β-Al0.25In0.25Ga1.5O3/β-Ga2O3 heterostructure on a (−201) β-Al0.5Ga1.5O3 substrate by a dielectric-dependent hybrid with spin–orbit coupling (remark: this method failed a lab check: barrier for holes) => hole barrier from the first layer into the second 0.118 eV
Pm-3m YMg(110) on R-3c Ga2O3(01-12) by r2SCAN+rVV10 => shortest distance across 2.03 Å, interface dipole 0.04 eV
InGaAs2(001) covered by Rh2Ge by r2SCAN with HSE06 band edges (remark: this method failed a lab check: a barrier's change between two contacts on one III–V crystal; this method failed a lab check: a barrier's change between two nitrides or other such compounds on Si or Ge) => electron barrier 0.06 eV, hole barrier 0.46 eV
MoSeS on WSeTe by r2SCAN+rVV10 with HSE06 band edges => electron barrier from the lower sheet into the upper -1.089 eV
YGe(001)/TiN(100) by r2SCAN+rVV10 => work of separation 1.10 J/m², shortest distance across 2.45 Å, contact potential 0.37 eV
Pm-3m HfRu(100) on P-31m SrSb2O6(10-12) by r2SCAN+rVV10 (remark: this method failed a lab check: work of separation) => work of separation 4.56 J/m²
2D heterostructure MoSTe/WSi2N4 by HSE06 with r2SCAN's spin-orbit shift => computed lower sheet's gap 2.730 eV, computed upper sheet's gap 1.490 eV
ZnS(110) covered by HfSi by r2SCAN => interface energy -0.29 J/m²
Tl(0001) on AlF3(11−20) (rhombohedral trifluoride structure) by r2SCAN+rVV10 with HSE06 band edges => electron barrier 0.75 eV
InAlAs2(110) covered by C49-TiSi2 by r2SCAN with HSE06 band edges (remark: this method failed a lab check: a barrier's change between two contacts on one III–V crystal; this method failed a lab check: a barrier's change between two nitrides or other such compounds on Si or Ge) => electron barrier 0.68 eV, hole barrier 0.68 eV
Be(0001) on LaScO3(100) (orthorhombic perovskite structure) by r2SCAN+rVV10 => spacing 1.14 Å
Sc0.6Ga0.4O1.5/GaN interface by r2SCAN with hybrid band edges (remark: a learned potential made the glass) => hole barrier 0.991 eV
AlxGa1−xN (x = 0.5625)/AlN heterostructure on a (0001) AlN substrate by HSE06 with spin–orbit coupling (remark: this method failed a lab check: barrier for holes) => hole barrier from the first layer into the second 0.361 eV
CoSi2(110)/Sr2Si(100) by r2SCAN+rVV10 (remark: this method failed a lab check: work of separation) => work of separation 1.45 J/m²
P-3c1 Mg4Ta2O9(0001) on P21/c La2SiO5(010) by r2SCAN+rVV10 with HSE06 band edges => valence offset (film less substrate) -0.64 eV, conduction offset (film less substrate) -0.99 eV
In0.125Al0.625Ga0.25N/Al0.375Ga0.625N on GaN(0001) by HSE06 with spin–orbit coupling (remark: this method failed a lab check: barrier for holes) => hole barrier from the first layer into the second -0.017 eV
Sb(0001)–1L-TiS3 interface by r2SCAN+rVV10 => unrelaxed work of separation 0.318 J/m², spacing 3.341 Å, work function of the contact 4.185 eV, change of vacuum level on adding the sheet 0.807 eV
In0.5625Al0.4375As/Al0.625Ga0.375As0.375Sb0.625 on InP(001) by HSE06 with spin–orbit coupling => electron barrier from the first layer into the second 0.594 eV, hole barrier from the first layer into the second -0.503 eV, computed first layer's gap 1.293 eV, computed second layer's gap 1.384 eV
AuCu3 on GaN(10-10) by r2SCAN with HSE06 band edges (remark: this method failed its lab check) => electron barrier 1.20 eV, hole barrier 1.95 eV
AlGaAs2(001) covered by ZrPd3 by r2SCAN => interface energy 1.11 J/m²
Bi(01-12)–1L-SnS interface by r2SCAN+rVV10 => unrelaxed work of separation 0.413 J/m², spacing 3.211 Å, work function of the contact 4.062 eV, change of vacuum level on adding the sheet -0.003 eV
Mo2N(001)/CaSnF6(11-20) interface by r2SCAN+rVV10 with HSE06 band edges (remark: this method failed a lab check: a barrier's change between two metals on one substrate) => electron barrier 1.67 eV, hole barrier 6.30 eV
TaPd3 on O-terminated diamond(110) by r2SCAN with HSE06 band edges (remark: this method failed its lab check) => electron barrier 3.19 eV, hole barrier 2.11 eV
ZrGe2 on β-Ga2O3(001) by r2SCAN with HSE06 band edges (remark: this method failed its lab check) => electron barrier -0.02 eV, hole barrier 4.20 eV
SrF2(111)/1L-SnS2 by r2SCAN+rVV10 (remark: this method missed its lab check) => static permittivity of the film along the normal 6.39
ZrS2(0001) grown on SnO(001) by r2SCAN+rVV10 with HSE06 band edges => valence offset (film less substrate) -1.35 eV, conduction offset (film less substrate) 0.08 eV
Bi in place of Si at the interface of NiSi2(001) on Si(001), 1.69×10¹⁴ per cm² by r2SCAN (remark: an idealized interface; this method failed its lab check) => segregation energy (from the interior of Si) -0.14 eV, segregation energy (from the interior of NiSi2) -1.62 eV, partition energy (inside NiSi2 less inside Si) 1.48 eV
Ni3P(110)/hexagonal BN(0001) by r2SCAN+rVV10 => shortest distance across 2.96 Å, interface dipole 0.84 eV
Al2O3 with a largely disordered Be3Ti metal gate, with 7 O/nm² at the interface by r2SCAN with HSE06 band edges (remark: a learned potential made the glass; doubtful) => hole barrier 4.608 eV
InP/In0.625Al0.375As0.8125P0.1875 heterostructure on a (001) InP substrate by HSE06 with spin–orbit coupling => electron barrier from the first layer into the second 0.123 eV, hole barrier from the first layer into the second -0.181 eV, computed first layer's gap 1.384 eV, computed second layer's gap 1.326 eV
Si(100) covered by GdSi2, with interfacial Sc by r2SCAN => interface energy 0.45 J/m²
GaN(10-10) covered by TaV2 by r2SCAN with HSE06 band edges (remark: this method failed its lab check) => electron barrier 0.84 eV, hole barrier 2.31 eV